Calculated properties

| formula | space group | case | functional | work function (of the face with C) [eV] |
|---|---|---|---|---|
| cubic titanium(III) nitride | Fm-3m | (100) cleavage through a layer of substitutional C on N sites, 1 C per 4 primitive 2D cells (2.79 nm⁻²), neutral cell, 2.12 Å interlayer gap at the cut, mixed Ti/N termination on both sides, C at the relaxed free surface after fracture | r²SCAN | 3.0 |